DFT results

## Pt5P5HS5Cl2 [Cc, No. 9]
r²SCAN results
cell volume per atom: 21 Å3/atom

## ThYSb2 [I41/amd, No. 141], spin-orbit: if heavy
Ziman's formula (on r²SCAN's electron-phonon coupling, with PBEsol's spin-orbit correction) results
d ln ρe-ph/dT at T = 300 K (r2SCAN, SOC-corrected where applicable): 0.349 % per K

## YRe2AlC [Cmcm], (112) surface
r²SCAN results
specific surface energy: 1.9 J m-2

## SrFe2OS2 [Pmmn]
r²SCAN results
cell volume per atom: 19 Å3/atom

## Sn2OF2 [C2/m]
a calculation of effective masses (r²SCAN on HSE06's structure, without spin-orbit coupling) results
electron DOS mass: 1.87 m0
m*_DOS,h: 3.25 m0
avg. mh*: 1.29 m0
closest approach in energy of the next band to the lowest conduction band in the vicinity of the CBM: 0.15 eV
effective electron mass mn* in the direction of lowest mass: 0.82 m0
m*e along the heaviest axis: 1.83 m0

## CrYTeO6 [P-31c, No. 163]
Boltzmann equation in r²SCAN+U results
proportion of κ_lat due to intermode phonon tunnelling at 300 K (Boltzmann transport, r²SCAN+U): 2.50 %
mean fractional linewidth ⟨Γ/ω⟩ at T = 300 K from the r2SCAN+U phonon Boltzmann equation: 0.81 %

## MgIrH2 [P4/mmm], (101) surface
GGA-PBEsol results
work function φ: 4.4 eV

## MoTl2LiF6 [Fm-3m, No. 225]
r²SCAN+U results
remark: the magnetic order is undecided
largest atom-resolved magnetic moment: 1.76 μB
saturation magnetization: 0.24 T
energy change from FM to the most stable non-FM ordering: 0.0 meV per magnetic atom

## TiPb2O6 [Pbcn, No. 60], temperature: 300, grain: 50
Boltzmann equation in PET-MAD, on a structure that the potential relaxed and DFT didn't results
average lattice thermal conductivity at 300 K from the Boltzmann transport equation with a machine-learned potential: 4.34 W m-1 K-1
lattice thermal conductivity (LTC) along the highest-LTC direction, MLFF-based BTE, 300 K: 4.95 W m-1 K-1
lattice contribution to the thermal conductivity at 300 K, minimized over direction (Boltzmann equation, ML interatomic potential): 3.21 W m-1 K-1
MLIP-based Boltzmann-transport lattice thermal conductivity anisotropy (highest/lowest direction) at 300 K: 1.54
average lattice thermal conductivity without isotope scattering at 300 K from the Boltzmann transport equation with a machine-learned interatomic potential: 4.34 W m-1 K-1
mean ratio of phonon linewidth to phonon frequency at 300 K from the Boltzmann equation with MLIP force constants: 2.23 %

## ZnScHo (210) [Pnma, No. 62]
GGA-PBEsol results
work function φ: 3.6 eV

## Ba3N2 [R-3c, No. 167]
HSE results
calculated energy gap: 0.9 eV

## Ru4AgLaO12 [C2/m, No. 12]
r²SCAN results
cell volume per atom: 13 Å3/atom

## Zn8Se7S [F-43m, No. 216]
r²SCANh results
calculated energy gap: 2.5 eV

## AlMgY (10-14) [P63/mmc, No. 194]
GGA-PBEsol results
specific surface energy: 1.1 J m-2

## ZnHgTe2 [R3m, No. 160]
HSE results
magnetic moment per atom: 0.0 μB/atom

## GeW2O6 [P21/c, No. 14]
r²SCAN+U results
enthalpy of formation: -2.0 eV/atom

## NiAs-type VP
r²SCAN results
largest atom-resolved magnetic moment: 1.14 μB
saturation magnetization: 0.00 T
absolute value of the spin polarization at EF: 0.00 %
energy change from FM to the most stable non-FM ordering: -61 meV per magnetic atom

## HfMg4S6 [C2/m, No. 12], temperature: 300
Boltzmann equation in PET-MAD, on a structure that the potential relaxed and DFT didn't results
average lattice thermal conductivity at 300 K from the Boltzmann transport equation with a machine-learned potential: 2.98 W m-1 K-1
lattice thermal conductivity (LTC) along the highest-LTC direction, MLFF-based BTE, 300 K: 3.42 W m-1 K-1
lattice contribution to the thermal conductivity at 300 K, minimized over direction (Boltzmann equation, ML interatomic potential): 2.49 W m-1 K-1
MLIP-based Boltzmann-transport lattice thermal conductivity anisotropy (highest/lowest direction) at 300 K: 1.37
average lattice thermal conductivity without isotope scattering at 300 K from the Boltzmann transport equation with a machine-learned interatomic potential: 3.01 W m-1 K-1
mean ratio of phonon linewidth to phonon frequency at 300 K from the Boltzmann equation with MLIP force constants: 2.50 %

## 2H-SnS2
HSE06+D3 results
cell volume per atom: 22 Å3/atom

## zinc-blende BeSe [F-43m]
TASK results
calculated TASK band gap indirectness (E_dir − Eg): 2.25 eV

## NiBeO3 [P63/mmc, No. 194]
r²SCAN+U results
G: 58 GPa
elastic modulus: 143 GPa

## Sr2Tl [P63/mmc]
a learned potential, harmonic, on a structure that the potential relaxed and DFT didn't results
frequency of the softest zone-centre optic mode with a machine-learning interatomic potential (negative when imaginary): 37 1/cm
maximum phonon frequency at Γ from a machine-learned interatomic potential (no NAC): 129 1/cm
lowest cell-doubling zone-boundary phonon frequency (MLIP, imaginary modes shown as negative): -45 1/cm
largest imaginary phonon frequency from a machine-learning potential (given as negative, 0 if none): -45 1/cm
highest phonon wavenumber calculated with a machine-learning force field: 146 1/cm

## CuAl3As2Te2 [P-4m2], temperature: 300
r²SCAN results
largest eigenvalue of κ_lat (r2SCAN, phonon BTE, T = 300 K): 17.26 W m-1 K-1
average lattice thermal conductivity κL at 300 K without isotope scattering (Boltzmann transport equation, r2SCAN): 14.66 W m-1 K-1
4-phonon to total scattering rate ratio for heat-carrying modes (phonon BTE, r2SCAN, 300 K): 15.7 %
phonon mean free path at which the normalized cumulative κL reaches 0.5 (BTE with r2SCAN, T = 300 K): 90.1 nm
κph,a (300 K, r2SCAN BTE): 17.26 W m-1 K-1
r2SCAN lattice thermal conductivity κL in the b direction at 300 K from the phonon Boltzmann equation: 17.26 W m-1 K-1

## NiMgO2 [R-3m, No. 166], temperature: 300
r²SCAN+U results
remark: without scattering by spins
largest eigenvalue of κ_lat (r2SCAN+U, phonon BTE, T = 300 K): 26.81 W m-1 K-1
directionally averaged isotopically pure lattice thermal conductivity κ_lat at 300 K from the Boltzmann transport equation with r²SCAN+U: 26.67 W m-1 K-1
r2SCAN+U phonon thermal conductivity in the a direction at 300 K from Boltzmann transport theory: 26.81 W m-1 K-1
lattice thermal conductivity along the b axis at 300 K (BTE, r2SCAN+U): 26.81 W m-1 K-1
r²SCAN+U Boltzmann transport lattice thermal conductivity κ_lat along [001] at 300 K: 21.79 W m-1 K-1

## Ta3BiSe6 [P63/mcm, No. 193]
HSE results
magnetic moment per atom: 0.0 μB/atom

## cubic CoO [Fm-3m, No. 225]
derived from harmonic phonons (r²SCAN+U, with PBEsol+U's Born charges) results
volumetric specific heat at 298 K from r2SCAN+U harmonic phonons: 3.57 MJ/(m³·K)

## CoFe3Pa2 [Cm, No. 8]
r²SCAN results
average interband ε2 from 800 to 2500 nm: 53.1
average 700–1350 nm optical absorption per particle volume for a small spherical nanoparticle in water: 4.0 μm² per μm³
average 400–700 nm optical absorption per particle volume for a small spherical nanoparticle in water: 11.0 μm² per μm³

## AlBN2 [I-42d, No. 122]
r²SCAN results
magnetic moment per atom: 0.0 μB/atom

## HfTi3N5 [Cmcm]
GGA-PBEsol results
cell volume per atom: 10 Å3/atom

## Bi2Sn5Ni6Hf5Sc2Ca2Te2 [I-4m2, No. 119]
r²SCAN results
magnetic moment per atom: 0.0 μB/atom

## Al2Be3Ce3O12 [Ia-3d, No. 230]
HSE results
calculated smallest valence-to-conduction band separation at the same k-point: 3.30 eV

## V4ZnN3 [P-6m2, No. 187]
r²SCAN results
enthalpy of formation: -1.0 eV/atom